First-principles data

LaBi5S8 (space group Pm) / r2SCAN+rVV10 / volumetric mass density 6.39 g/cm³ / energy above the lowest-energy combination of other phases 154 meV atom⁻¹ / E_coh per atom 3.62 eV per atom
NbRbSe₂ (space group P6₃/mmc) / r2SCAN+rVV10 / volumetric mass density 5.88 g/cm³ / energy above the lowest-energy combination of other phases 63 meV atom⁻¹ / E_coh per atom 4.39 eV per atom
Ni₁₇Lu₂ (space group P6₃/mmc) / DFT-r2SCAN / volumetric mass density 9.80 g/cm³ / energy above the lowest-energy combination of other phases 11 meV atom⁻¹ / E_coh per atom 4.80 eV per atom / total DOS at the Fermi energy 1.01 per eV per atom [expt.: density 9.591 g/cm³ (from lattice constants)]
copper metagermanate (CuGeO₃) (space group Pmmn) / r2SCAN+U+rVV10 / volumetric mass density 4.85 g/cm³ / energy above the lowest-energy combination of other phases 71 meV atom⁻¹ [expt.: CuGeO3 (Pmma): density 5.11 g/cm³]
Zr3Sb (space group P42/n) / DFT-PBEsol / volumetric mass density 7.34 g/cm³ / energy above the lowest-energy combination of other phases 10 meV atom⁻¹ / total DOS at the Fermi energy 0.80 per eV per atom
Al₂Ru₂Mg (space group I4/mmm) / DFT-PBEsol / volumetric mass density 6.50 g/cm³ / energy above the lowest-energy combination of other phases 130 meV atom⁻¹ / total DOS at the Fermi energy 0.54 per eV per atom
Ta₄Mg₅O₁₅ (space group P1) / DFT-PBEsol / volumetric mass density 6.86 g/cm³ / energy above the lowest-energy combination of other phases 39 meV atom⁻¹
Mo₃NaSi₆N₁₂ (space group P6̄2m) / r2SCAN+rVV10 / volumetric mass density 4.42 g/cm³ / energy above the lowest-energy combination of other phases 65 meV atom⁻¹ / E_coh per atom 5.88 eV per atom / total DOS at the Fermi energy 0.22 per eV per atom
InZnAu₄Ca (space group I4̄m2) / DFT-r2SCAN / volumetric mass density 12.32 g/cm³ / energy above the lowest-energy combination of other phases 19 meV atom⁻¹ / E_coh per atom 3.29 eV per atom / total DOS at the Fermi energy 0.35 per eV per atom
In₂Pr₉As₈ (space group R3̄m) / r2SCAN+rVV10 / volumetric mass density 6.52 g/cm³ / total DOS at the Fermi energy 0.162 per eV per atom
YTbAs₂ (space group P4/mmm) / r2SCAN+rVV10 / volumetric mass density 6.74 g/cm³ / energy above the lowest-energy combination of other phases 0 meV atom⁻¹ / total DOS at the Fermi energy 0.08 per eV per atom
GaSc₄N₃ (space group P6₃/mmc) / DFT-r2SCAN / volumetric mass density 4.47 g/cm³ / energy above the lowest-energy combination of other phases 23 meV atom⁻¹ / E_coh per atom 5.95 eV per atom / total DOS at the Fermi energy 0.23 per eV per atom
Nb₂Ag₂O₇ (space group R3m) / DFT-r2SCAN / volumetric mass density 6.05 g/cm³ / energy above the lowest-energy combination of other phases 90 meV atom⁻¹ / E_coh per atom 5.32 eV per atom / total DOS at the Fermi energy 0.16 per eV per atom
GaCoNb₄ (space group P4/mcc) / revTPSS / volumetric mass density 8.61 g/cm³ / total DOS at the Fermi energy 0.83 per eV per atom
ZnLi₆O₄ (space group Cmcm) / DFT-r2SCAN / volumetric mass density 2.86 g/cm³ / energy above the lowest-energy combination of other phases 53 meV atom⁻¹ / E_coh per atom 3.91 eV per atom
WLa₂O₆ (space group P2₁2₁2₁) / r2SCAN+U / volumetric mass density 6.92 g/cm³ / energy above the lowest-energy combination of other phases -44 meV atom⁻¹